First-principles data

Compound & Case & Method & Remark & Core-level O 1s binding-energy shift (relative to O bonded to C and Ti in gaseous Ti(OMe)4) [eV] \\
\hline
monoclinic HfO$_2$(-111) hydroxylated to 2.3 bridged and 2.3 terminal OH groups/nm² & O atom (bonded to C and Ti) of intact adsorbed Ti(OMe)4, adsorbed at an areal density of 0.76/nm² & PBEsol ΔSCF on r2SCAN+rVV10 geometries & not checked against measurements; a bond of the surface opens & 0.59 \\